DFT results

## Al2FeRh3 (No. 123)
PBEsol results
bulk modulus B: 215 GPa

## GaMnPd2 (No. 139)
PBEsol results
bulk modulus B: 170 GPa

## AgIn2Sr (No. 166)
optPBE-vdW results
bulk modulus B: 36 GPa

## BaIS (No. 12)
PET-OMat-S (machine-learned potential) results
bulk modulus B: 20 GPa

## CoNbP (No. 189)
PBEsol results
bulk modulus B: 252 GPa

## MoW8 (No. 139)
PET-OMat-S (machine-learned potential) results
bulk modulus B: 288 GPa

## Al3AsN2 (No. 36)
MACE-MPA-0 (machine-learned potential) results
bulk modulus B: 145 GPa

## Cd4HgSeTe4 (No. 8)
PET-MAD-S 1.6 (machine-learned potential) results
bulk modulus B: 40 GPa

## C6Mo2Ti3W (No. 12)
PBEsol results
bulk modulus B: 321 GPa

## Ge4Nb4TaTi (No. 83)
PET-OMAD-S (machine-learned potential) results
bulk modulus B: 167 GPa

## CCr2Cu (No. 59)
PET-OMat-S (machine-learned potential) results
bulk modulus B: 144 GPa

## Co4Fe2Ge3Si (No. 25)
MACE-MPA-0 (machine-learned potential) results
bulk modulus B: 173 GPa

## Cu2SiSe4 (I-42m)
PBEsol results
bulk modulus B: 42 GPa

## O4TiW (No. 4)
PBEsol results
bulk modulus B: 252 GPa

## Cl4H2LiRb (No. 23)
PBEsol results
bulk modulus B: 14 GPa

## antifluorite potassium monoxide
AFQMC results
bulk modulus B: 32 GPa